1. CaLa2Ru [C2/m, monoclinic]: DFT-r2SCAN V/N 32 A^3/atom
2. KIrZnH6 [P312]: r²SCAN + spin-orbit coupling VB spin splitting 140 meV, VB spin-splitting coefficient α 0.48 eV Å, CB spin splitting 79 meV
3. Rb4La3CeS8 [R-3m, rhombohedral]: r²SCAN+rVV10 magnetization 0.024 T
4. CuMg2GaS4 [I-42m]: DFT-r2SCAN ⟨V_Bader⟩(Cu) 14.8 Å^3, ⟨V_Bader⟩(Mg) 6.2 Å^3, ⟨V_Bader⟩(Ga) 12.6 Å^3, ⟨V_Bader⟩(S) 31.2 Å^3
5. Ba2Mg7H18 [P-1, triclinic]: DFT-HSE06 calculated smallest direct gap 5.11 eV, calculated band gap with SOC 4.89 eV
6. Na2UBr6 [P-3m1, trigonal]: r²SCAN+U bulk/shear modulus ratio 1.98, longitudinal sound velocity v_L 2.43 km s⁻¹, shear-wave speed c_s 1.34 km s⁻¹, mean sound velocity v_m 1.49 km s⁻¹, Debye temperature 138 K, minimal lattice thermal conductivity (k_min) 0.28 W m⁻¹ K⁻¹
7. KInSiSe2S [C2/m, monoclinic]: r²SCAN+rVV10 m*_DOS (electrons) 1.5 m₀, conduction band effective density of states N_c at 300 K 4.7e+19 cm⁻³, energy separation to the next conduction band 0.68 eV, m_h 0.82 m₀, density-of-states mass m_d* for holes 2.6 m₀, VB effective density of states at 300 K 1e+20 cm⁻³
8. Sc6MgNi2 [Immm, orthorhombic]: DFT-r2SCAN average net Bader charge per Sc atom 1.00 e, average net Bader charge per Mg atom -1.24 e, average net Bader charge per Ni atom -2.39 e
9. RbTl2Br4 [P2/m, monoclinic]: r²SCAN+rVV10 nearest-neighbour Tl–Br distance 2.99 angstrom, nearest-neighbour Rb–Br distance 3.39 angstrom
10. Ag6InO8Cl [Fm-3m]: DFT-HSE06 calculated VBM–CBM gap 0.0 eV
11. Fe2NbIn [P4/mmm, tetragonal]: DFT-r2SCAN ε_2^inter(0.5 eV) 38, ε_2^inter(0.75 eV) 39, ε_2^inter(1 eV) 41, ε_2^inter(1.25 eV) 36, ε_2^inter(1.5 eV) 34, ε_2^inter(2 eV) 30
12. Y4CoAl [C2/c, monoclinic]: DFT-r2SCAN EFG V_zz (Co) 1.46 ×10²¹ V/m², quadrupole asymmetry parameter for cobalt 0.80, Co quadrupolar coupling constant C_Q (absolute value) 14.9 MHz, frequency of the uppermost Co NQR line 2.96 MHz, EFG V_zz (Al) 1.97 ×10²¹ V/m², quadrupole asymmetry parameter for aluminum 0.63
13. Sc3Ni2In4 [P-6, hexagonal]: DFT-r2SCAN volume-specific absorption cross-section σ_abs/V of a small sphere in H₂O (400–700 nm) 13 μm²/μm³, volume-specific absorption cross-section σ_abs/V of a small sphere in H₂O (700–1350 nm) 4.1 μm²/μm³
14. C18H14ClNO4 [P-1, triclinic]: r²SCAN+rVV10 splitting of the top two valence bands 0.01 eV
15. Co2Ni5Pd5 [C2/m, monoclinic]: DFT-r2SCAN nearest-neighbour Co–Ni distance 2.49 angstrom, nearest-neighbour Co–Pd distance 2.55 angstrom, nearest-neighbour spacing d(Ni–Ni) 2.55 angstrom, nearest-neighbour Ni–Pd distance 2.55 angstrom
16. RbHg2S2Br [P2_1/m, monoclinic]: r²SCAN+rVV10 E_f -0.7 eV atom⁻¹
17. Ta3B2S [P6_3/mmc, hexagonal]: DFT-r2SCAN ε_2^inter(0.5 eV) 73, ε_2^inter(0.75 eV) 53, ε_2^inter(1 eV) 32, ε_2^inter(1.25 eV) 20, ε_2^inter(1.5 eV) 18, ε_2^inter(2 eV) 18
18. tau-Nb2Co21B6: DFT-r2SCAN density of electronic states at ε_F 0.71 per eV per atom
19. Ni6GeS2 [I4mm, tetragonal]: DFT-HSE06 calculated VBM–CBM gap 0.0 eV
20. Ba3CaTe2O9 [P-3m1, trigonal]: DFT-r2SCAN volume-specific absorption cross-section σ_abs/V of a small sphere in H₂O (400–700 nm) 7.3 μm²/μm³, volume-specific absorption cross-section σ_abs/V of a small sphere in H₂O (700–1350 nm) 13 μm²/μm³
21. Cs4SrSn3Se9 [R3, rhombohedral]: r²SCAN+rVV10 calculated VBM–CBM gap 2.1 eV
22. PbYSbI2 [P3m1]: r²SCAN shifted to the HSE06 gap + spin-orbit coupling n_⊥c (λ = 589 nm) 4.01, refractive index along the c axis at 589 nm 3.54
23. MoMn2B4 [Immm, orthorhombic]: DFT-r2SCAN bulk elastic modulus 260 GPa
24. MnGe2Cl6 [C2/m, monoclinic]: r²SCAN+U+rVV10 ⟨V_Bader⟩(Mn) 11.4 Å^3, ⟨V_Bader⟩(Ge) 17.5 Å^3, ⟨V_Bader⟩(Cl) 27.4 Å^3